According to PBEsol ΔSCF on r2SCAN+rVV10 geometries, a C atom (bonded to 2 F, and to O and Hf of the surface) of intact adsorbed CF2 on monoclinic HfO2(-111) hydroxylated to 2.3 bridged and 2.3 terminal OH groups/nm² (adsorbate coverage of 0.76 per nm²) (remark: its lab check passed, but had no case like this; at best metastable, as a reacted form is lower; a bond of the surface opens) has a core-level C 1s binding energy (from the vacuum level of the adsorbate-free surface, calibrated to one measured line) of 293.74 eV.
According to r2SCAN ΔSCF on r2SCAN+rVV10 geometries, a C atom (in C2H5OSb; bonded to 2 H, O and C) of the adsorbed product of the step O-H* + O-Sb(OEt)2* → (O)2Sb(OEt)* + EtOH (earlier: Sb(OEt)3 binds at O-H and loses OEt as EtOH) on am-SiO2 with a surface OH concentration of 4.1 per nm² (adsorbate coverage of 0.69 per nm²) (remark: its lab check passed, but had no case like this; one small patch, and a learned potential made the glass; the surface is metastable, as it has a lower form; the product may have lower forms; less sure, as electrons probably drifted into a level that the hole pulls down) has a core-level C 1s binding energy (from the vacuum level of the adsorbate-free surface, calibrated to one measured line) of 291.71 eV.